## ZrSi (Cmcm), 0.2 at.% excess Zr
PBEsol + dilute-defect thermodynamics results
remark: the same calculation in r2SCAN missed its lab check on diffusion in compounds; a lower path may exist
effective activation energy at 300 °C of diffusion by the Zr vacancy, formation plus migration (along c): 7.76 eV
effective activation energy at 300 °C of diffusion by the Si antisite-vacancy pair, formation plus migration (along c): 13.76 eV
effective activation energy at 300 °C of diffusion by the Zr interstitial, formation plus migration (along c): 7.19 eV

## Zr4Al3 (P6/mmm, #191), Al excess of 0.2 at.%
PBEsol + dilute-defect thermodynamics results
remark: the same calculation in r2SCAN missed its lab check on diffusion in compounds; a lower path may exist
effective activation energy at 300 °C of diffusion by the Zr vacancy, formation plus migration (in the basal plane): 4.44 eV
effective activation energy at 300 °C of diffusion by the Al interstitial, formation plus migration (in the basal plane): 3.51 eV
effective activation energy at 300 °C of diffusion by the Zr interstitial, formation plus migration (in the basal plane): 5.54 eV

## zirconium disilicide (Cmcm, #63), Zr excess of 0.2 at.%
r2SCAN + dilute-defect thermodynamics results
remark: this method missed its lab check on diffusion in compounds; a lower path may exist
effective activation energy at 300 °C of diffusion by the Zr vacancy, formation plus migration (along a): 8.31 eV
effective activation energy at 300 °C of diffusion by the Si antisite-vacancy pair, formation plus migration (along a): 11.15 eV
effective activation energy at 300 °C of diffusion by the Zr antisite-vacancy pair, formation plus migration (along a): 2.25 eV
effective activation energy at 300 °C of diffusion by the divacancy, formation plus migration (along a): 5.83 eV
effective activation energy at 300 °C of diffusion by the Zr interstitial, formation plus migration (along a): 4.73 eV

## dizirconium silicide (I4/mcm, #140), Si excess of 0.2 at.%
r2SCAN + dilute-defect thermodynamics results
remark: this method missed its lab check on diffusion in compounds
effective activation energy at 300 °C of diffusion by the Zr vacancy, formation plus migration (in the basal plane): 4.74 eV